Calculated properties

- freestanding (100)-oriented tetragonal Hf$_{0.5}$Zr$_{0.5}$O$_{2}$ (P42/nmc) thin film with a thickness of 3 cation layers, indexed with a = 3.6 Å, b = 3.6 Å, c = 5.2 Å, alternating Hf/Zr layers, no adsorbates: r2SCAN+rVV10 (remark: not checked against measurements; the film left that phase as it relaxed, and what it became depends on the search) excess stress per face along the cell's 5.18 Å edge (positive if tensile) 0.24 N/m, excess stress per face perpendicular to the cell's 5.18 Å edge (positive if tensile) 3.36 N/m, magnitude of the shear excess stress per face along the cell's 5.18 Å edge 0.50 N/m